Computed values

compound & space group & functional & result \\
\hline
CdZn3Se3Te & R3m & MACE-MPA-0 (machine-learned potential) & lowest optical phonon at the zone centre (negative if imaginary) 32.06 cm⁻¹ \\
hexagonal Hf$_{3}$Zr$_{3}$GaBi$_{2}$ intermetallic & P-62m & PBEsol & density of states within about 0.2 eV of the Fermi level 0.376 states/eV per atom \\